{"compound": "F4SnZn", "space_group": "P1, No. 1", "method": "r²SCAN", "average net Bader charge per Zn atom [e]": 1.53, "average net Bader charge per Sn atom [e]": 1.60, "average net Bader charge per F atom [e]": -0.78}